DFT results

HSE run on an O dangling bond (backed by one Si) near the interface of SiO2 on the polar faces of 4H-SiC, 3.3 Å into the amorphous SiO2 from interface 1, the Si face, (0001), of 4H-SiC against SiO2, total charge +1, reaction: among the atoms of O-H + H on an anion, a step that breaks Si-C, O-H and O-H and forms C-H and O-H (remark: one path at one site in one model; an end point may not be fully relaxed; this method missed its lab check) finished: reactant-state energy relative to the isolated neutral dangling bond, a gas-phase H2 molecule and a hole at the top of the 4H-SiC valence band = -4.48 eV, energy of the final state relative to the neutral dangling bond, gas-phase H2 and a hole at the 4H-SiC valence-band edge = -5.42 eV